Computed values

Task: estimate the result of a collision-limit estimate on r2SCAN-D4//PBE0-D3(BJ) with Lindemann falloff for the gas-phase reaction CH2CCHNH2 → CHCCHNH2 + H (remark: not checked against measurements).
Answer: decadic logarithm of the maximum rate coefficient in s⁻¹ at 300 °C in 100 Pa of N2 -14.0

Q: What does a collision-limit estimate on ωB97M(2)//PBE0-D3(BJ) with Lindemann falloff give for the gas-phase reaction Cu(P(CH3)3)Cp → CuCp + P(CH3)3 (remark: not checked against measurements)?
A: The decadic logarithm of the maximum rate coefficient in s⁻¹ at 300 °C in 100 Pa of N2 is -4.7.